r²SCAN gives Ag₇In₃ in P-1 a density of states within about 0.4 eV of the Fermi energy of 0.277 states/eV per atom.

HSE06 gives SrCa₄O₅ (010) in C2/m (3.4 Å film) a surface energy of 1.16 J/m².

r²SCAN predicts that N-site C in manganese(II) nitride in P4/mmm (1 in 16) has a density of states within about 0.4 eV of the Fermi energy of 0.313 states/eV per atom, a DOS spin polarization near E_F of -2.34 %, a cell spin magnetic moment of 0.505 μB and a highest spin magnetic moment among all atomic sites of 3.532 μB.

r²SCAN predicts that PdPt₅NiSn in Pmmm has an average distance d_avg from Pt to the 12 nearest atoms of 2.783 Å.

r²SCAN gives a neutral O vacancy (2-fold site) in MgAuSe₂O₆ in P-1 (30-atom cell) a mean outward NN displacement Δr around the defect of -0.341 Å and a maximum host-atom displacement Δr_max of 0.599 Å.

HSE06 gives P-site Se in K₂AuP in Cmcm (1 in 8) (remark: doubtful) a cell spin magnetic moment of 0.004 μB and a highest spin magnetic moment among all atomic sites of 0.000 μB.

PBEsol predicts that In₃GaTe₄ (11-20) in R-3m (8.6 Å film) has a density of states within about 0.2 eV of the Fermi energy of 0.362 states/eV per atom.

HSE06 predicts that vanadium-site Ge (site 1 of 2) in barium metavanadate in C222 (1 in 6) has an a-axis lattice constant of 8.429 Å, a b-axis length of 12.77 Å, a c-axis lattice parameter of 8.025 Å, a mean distance between the dopant and its 4 nearest neighbours of 1.745 Å and a volume change per atom of 0.550 %.

HSE06 predicts that Sc-site Cd (site 2 of 2) in YSc₄In₂N₇ in C2/m (1 in 8) has a computed largest energy gap near the Fermi level of 2.392 eV and a computed electronic gap between occupied and empty levels of 0.000 eV.

r²SCAN gives the (11-20) surface of CsGeBiBr6 in P312 (7.3 Å film) a CBM depth below vacuum of 3.70 eV.

r²SCAN gives ZrAuZn₂ (110) in Fm-3m (9.0 Å film) an average nearest-neighbour interatomic distance of 2.738 Å, a z_max − z_min of the slab's atomic positions of 7.949 Å and a shortest interatomic distance of 2.641 Å.

r2SCAN+rVV10 gives Sn substituting for Co in L12 TaCo3 in Pm-3m (1 in 24) a substitution energy of 0.93 eV.

r2SCAN+D3(BJ) predicts that As substituting for S in V2CS2 in R-3m (1 in 14) has a density of states within about 0.4 eV of the Fermi energy of 0.352 states/eV per atom.

v2-sregTM predicts that Ta-site Nb in ZrTaSe₂Te₂ in P-3m1 (14.3% Nb) (remark: doubtful: the cells may differ in a second way, such as a distortion that only some of them made, so their differences needn't come from the stated change) has a density of states within about 0.4 eV of the Fermi energy of 0.409 states/eV per atom.

mBEEF predicts that a neutral interstitial Li atom in americium oxychloride in P4/nmm (24-atom cell) (remark: doubtful) has a density of states within about 0.4 eV of the Fermi energy of 1.251 states/eV per atom and a DOS spin polarization near E_F of 100 %.

PBEsol+DMFT gives a neutral Ge vacancy in TiNi₆Ge in P4/mmm (32-atom cell) a largest paramagnetic-state d-shell local moment at long times of 0.137 μB and a largest instantaneous d-electron local moment of 1.607 μB.